| crystal | space group | method | second-order elastic constant C$_{44}$ [GPa] | second-order elastic constant C$_{55}$ [GPa] | second-order elastic constant C$_{66}$ [GPa] | second-order elastic constant C$_{15}$ [GPa] | second-order elastic constant C$_{25}$ [GPa] | second-order elastic constant C$_{35}$ [GPa] |
|---|---|---|---|---|---|---|---|---|
| monoclinic intermetallic Ca$_{2}$AgZn$_{2}$ | #15 | DFT-r2SCAN | 17.2 | 29.4 | 8.5 | -10.7 | -0.3 | -1.5 |